ScTiCu4Al2 (P4/mmm), point defect Si_Al (14-fold site), substitution level 1/8 by DFT (LDA) (remark: doubtful: it includes the strain energy of another functional's geometry) → energy of substitution 0.36 eV
zinc silicate-II, point defect Zr_Zn, substitution level 1/8 by DFT-r2SCAN → energy of substitution -1.23 eV
Nb3Ir (Pm-3n), point defect Bi_Nb, substitution level 1/24 by DFT (LDA) (remark: doubtful: it includes the strain energy of another functional's geometry) → energy of substitution 1.83 eV
scheelite-type yttrium orthovanadate, point defect Pd_V, substitution level 1/8 by r²SCAN+rVV10 → energy of substitution 10.82 eV
Ti3SiGe2 (P63/mmc), point defect Mn_Ti (next to 6 Ge), substitution level 1/18 by DFT-r2SCAN → energy of substitution 1.59 eV
MgSc2Ru4Al (P4/mmm), point defect Sn_Al, substitution level 1/4 by PET-OMAD-S (machine-learned potential) → energy of substitution 0.26 eV
TiMoSTe3 (P3m1), Ta substituting for Ti, 1 in 4 by vdW-DF-cx (remark: doubtful: it includes the strain energy of another functional's geometry) → energy of substitution 0.91 eV
PdSnSe3, point defect P_Se (next to 3 Pd) in a sheet, substitution level 1/12 by TM (remark: doubtful: it includes the strain energy of another functional's geometry) → energy of substitution 0.38 eV
Sr2VN3 (C2/c), Ta substituting for V, 1 in 4 by DFT-PBEsol → energy of substitution 0.23 eV
GaAs (gallium arsenide) (P42/mnm), point defect Ge_As, substitution level 1/16 by DFT-HSE06 (remark: doubtful: it includes the strain energy of another functional's geometry) → energy of substitution 1.76 eV
TiCoGe (P31m), Mg substituting for Co, 1 in 9 by PET-OMat-S (machine-learned potential) → energy of substitution 0.88 eV
tetragonal palladium sulfide, point defect Br_S, substitution level 1/16 by SCAN+rVV10 (remark: doubtful: it includes the strain energy of another functional's geometry) → energy of substitution 0.93 eV
Sr2SnO4 (strontium orthostannate) (P42/ncm), point defect Ge_Sn, substitution level 1/4 by SevenNet-l3i5+D3(BJ) (machine-learned potential) → energy of substitution -0.11 eV
BaAuAl6 (P4/mmm), Ga substituting for Al (5-fold site), 1 in 24 by DFT-PBEsol → energy of substitution -0.49 eV
MgCd2Se3 (Cm), point defect S_Se (site 2 of 6), substitution level 1/12 by DFT-r2SCAN → energy of substitution -0.16 eV
Rh2PtIn (I4/mmm), point defect Cd_In, substitution level 1/8 by DFT-r2SCAN → energy of substitution 0.85 eV
CdAs2 (I4122), V substituting for Cd, 1 in 16 by DFT-HSE06 → energy of substitution 0.07 eV
FeBi2O6 (P42/mnm), point defect As_Bi, substitution level 1/8 by AM05 (remark: doubtful: it includes the strain energy of another functional's geometry) → energy of substitution -0.52 eV
IrGe4 (P3121), point defect Re_Ge (site 2 of 3), substitution level 1/24 by SCAN+rVV10 (remark: doubtful: it includes the strain energy of another functional's geometry) → energy of substitution 2.46 eV
Sc5BiTe4 (C2/m), P substituting for Te (site 1 of 2), 1 in 12 by r²SCAN+SOC (remark: doubtful: it includes the strain energy of another functional's geometry) → energy of substitution -1.68 eV
fluorite-type PtSn2, point defect Sc_Sn, substitution level 1/16 by rMS-RPBEl (remark: doubtful: it includes the strain energy of another functional's geometry) → energy of substitution -1.75 eV
Ti2C (dititanium carbide) (I41/amd), point defect Na_Ti, substitution level 1/16 by DFT-r2SCAN → energy of substitution 3.94 eV
gahnite (zinc aluminate), point defect Br_O, substitution level 1/16 by DFT (LDA) (remark: doubtful: it includes the strain energy of another functional's geometry) → energy of substitution 7.48 eV
B2 IrAl (Pm-3m), point defect Pt_Al, substitution level 1/16 by DFT-HSE06 → energy of substitution 2.95 eV